Computed values

Formula, Symmetry, Case, Functional, Remark, Result
AlN, -, "defect pair of a Si atom occupying an Al lattice site and a missing N atom, charge +1, Cs symmetry", HSE06 at r²SCAN's lattice, -, mean Si–N distance (defect Si to 3 N neighbours) 1.792 Å
(101)-oriented alpha-cristobalite SiO2 with 4.9 Q3 Si-OH surface sites per nm², -, "band of the bend of CH bonded to two C and Ru (mixed with the skeletal bend at CH bonded to two C and Ru; the 6th highest in wavenumber of 6 such; 5 modes per cell) at the reacting site after the step O-H* + RuCpEt(CO)2 → O-Ru(C5H5)(CO)2* + C2H6, 1.6 nm² cell", r²SCAN+rVV10, the product may have lower forms, contrib. of named motion to band 74 %
amorphous indium gallium zinc oxide with an atomic ratio of In:Ga:Zn = 2:1:2, -, "O atom (bonded to 1 In, 1 Ga and 2 Zn; 3.13 Å from the defect) at an O vacancy (charge 0; the missing O was bonded to 1 Ga and 3 Zn; nearest metals Zn at 1.2 Å, Ga at 1.9 Å, Zn at 2.3 Å, Zn at 2.6 Å and Zn at 3.6 Å)", DFT-r2SCAN, such values missed their lab check; a learned potential made the glass, nuclear quadrupole coupling constant C_Q of ¹⁷O -2.65 MHz; asymmetry parameter η of the electric field gradient tensor 0.85
amorphous indium gallium zinc oxide with an atomic ratio of In:Ga:Zn = 2:3:1, -, "In atom (neighbours O at 1.99, 2.09, 2.13, 2.32 and 2.36 Å; nearest metal Zn at 3.10 Å; 4.96 Å from the defect) at an O vacancy with one H 2.3 Å away (charge 0; as H on metal; the missing O was bonded to 2 Ga and 1 Zn; the metals nearest to the vacant site are Ga at 1.6 Å, Zn at 2.6 Å, Ga at 2.9 Å, Zn at 3.4 Å and Ga at 3.4 Å)", HSE06 on r²SCAN geometries, a learned potential made the glass; this form is never the stable one in HSE06, s-channel spin population in the atom's projector augmented-wave sphere 0.001 electrons; p component of the local spin magnetization in the PAW sphere 0.000 electrons; d-projected spin population within the atomic PAW sphere 0.000 electrons
reaction of the HF2⁻ anion with GaF2(H2O)–NHGa(OH)2(H2O) (model compound for GaN) that cleaves the Ga–N linkage in water, -, "3 further explicit waters, etchant at 1 mol/L, a path on which the metal first binds the new group", PBE0-D3(BJ)/SMD//B3LYP-D4, "this method missed its lab check; includes the metal's uptake of water; the metal may hold too few waters; forms with a further bridge, which can be much lower, were left out", "reactant-complex free energy at 25 °C, referenced to the free reactants -14.2 kJ/mol; ΔG‡(TS1) vs. separated reactants (Ga–F formation, 25 °C) 14.4 kJ/mol; G(first intermediate) − G(separated reactants) at 25 °C (intermediate with the bond intact and a new non-water group on the metal) -5.6 kJ/mol; Gibbs free energy of TS2 (Ga–F bond formation) relative to the separated reactants at 25 °C 4.0 kJ/mol; Gibbs energy of the 2nd intermediate with respect to the infinitely separated reactants at 25 °C (bond retained, new group other than water coordinated to the metal) -33.7 kJ/mol; G(product complex) − G(separated reactants) at 25 °C -27.8 kJ/mol"
ordered Hf0.5Zr0.5O2, Pc, "Co atom occupying a Hf lattice site, polar orthorhombic phase, Hf and Zr in alternate (001) planes, charge +1, spin 1, about C1 symmetry, nucleus: Zr with 7 O at 2.08 to 2.29 Å, 3.63 Å from the atom with the most spin", PBEsol on HSE06 geometries, "a lower, rearranged state exists; the ground state is unsure; another electronic state than HSE06's", net spin within the atom's Voronoi cell 0.003 electrons
clean (0001) surface of β-Si3N4, -, "O atom (in CO; bonded to C) of reacted Mo(CO)6 (split into C5MoO5 (on N and Si) and CO (on N and Si)), coverage 0.67 per nm²", r²SCAN+rVV10, "the surface is metastable, as it has a lower form; other products may be lower", oxygen–carbon bond length 1.20 Å; height relative to the topmost heavy atom of the surface before adsorption 1.9 Å
InGaZnO4, P2/m, "defect pair of a Li atom occupying a Zn lattice site and a Sn atom occupying an In lattice site, with its cations ordered, on the In site with 6 O neighbours at a mean 2.19 Å, net spin 1 μB at charge +1 and 0 μB at charge 0, in a metastable form at charge +1", DFT-HSE06, the pair isn't bound at some charges; such values missed their lab check, "effective vibrational quantum ħΩ at charge +1 along the generalized coordinate Q between charge states +1 and 0 27 meV; relaxation energy in charge state 0, from the equilibrium geometry of charge state +1 1.17 eV; electron–phonon coupling strength (Huang–Rhys factor) in charge state 0, from the geometry of charge state +1 31; effective vibrational quantum ħΩ at charge 0 along the generalized coordinate Q between charge states +1 and 0 33 meV; emission linewidth at 0 K for electron capture by the +1 charge state 0.53 eV"
gaseous Mo(CO)5(py), -, name: pentacarbonyl(pyridine)molybdenum, ωB97M-V//ωB97X-D3(BJ), not checked against measurements; far from the other functionals, ionization energy without geometry relaxation 7.19 eV; adiabatic ionization energy 6.84 eV
atomic I coadsorbed with a pre-existing CH2CHCH2 adlayer (5.2 nm⁻²) on Si-terminated NiSi2(111), -, 1.15 nm² cell, r²SCAN+rVV10//rev-vdW-DF2, the same calculation in rev-vdW-DF2 missed its lab check on clean surfaces; the surface itself rearranges; the layer has a lower arrangement that the search missed; the search may have missed a lower arrangement of the layer, "adsorption energy, with more negative values meaning stronger binding -2.33 eV; change in adsorption energy relative to the clean surface (positive = weaker binding) 0.26 eV"
"Zr(CH3)Br3* splitting into ZrBr3* and CH3* on the (110) facet of D0₂₃-ZrAl3, Al-terminated", -, -, harmonic transition-state theory on r²SCAN+rVV10//rev-vdW-DF2, the same calculation in rev-vdW-DF2 missed its lab check on barriers; the saddle has no imaginary mode on a rigid slab, "log10 of the forward rate coefficient in s⁻¹ at 200 °C 6.7; log10 of the forward rate coefficient in s⁻¹ at 300 °C 7.9; log10 of the forward rate coefficient in s⁻¹ at 400 °C 8.8; log₁₀(k_−1/s⁻¹), reverse step, per site with θ = 1 for each reacting adsorbate, T = 300 °C 11.5"
amorphous Ga2O3, -, "O atom (neighbours Ga at 1.87 Å (which has 4 O), Ga at 1.93 Å (6 O), Ga at 1.94 Å (3 O); 2.72 Å from the defect) at an O vacancy with one H 3.0 Å away (charge -1; as H on metal; the missing O was bonded to 3 Ga; the metals nearest to the vacant site are Ga at 1.5 Å, Ga at 1.8 Å, Ga at 2.3 Å, Ga at 3.2 Å and Ga at 3.5 Å)", r²SCAN ΔSCF, "not checked against measurements; a learned potential made the glass; metals trap two of the electrons; without the cell's charged background, about 0.2 eV higher per unit of positive charge", "O 1s chemical shift in binding energy, referenced to the average of all O sites in the defect-free film -0.15 eV"